formula, space group, case, functional, magnetic moment [μB/atom]
NiAs-type CrTe, P63/mmc, "(11-20) surface, 8.1 Å film", PBE, 1.9
CoFe2, -, "(001) thin film, approx. thickness: 12 Å, orientation: {110} (parent cubic basis)", PBEsol, 2.4
Co2Pd4Si3(010), Amm2, film 15.5 angstroms in thickness, PBE, 0.1
TaTe4V, P2/m, -, LDA (VWN), 0.2